Computed values

According to HSE06, the Al–Al complex (Al_Si–Al_Si) in c-Si (charge -1, spin 1/2, about D3d symmetry, nucleus: Si with 4 Si at 2.35 to 2.36 Å, 3.74 Å from the atom with the most spin, mean of 6 alike) (remark: the isotropic part lacks core polarization) has an isotropic ²⁹Si hyperfine coupling a of -16.7 MHz and an axial ²⁹Si hyperfine coupling b (A∥ = a + 2b) of -3.44 MHz.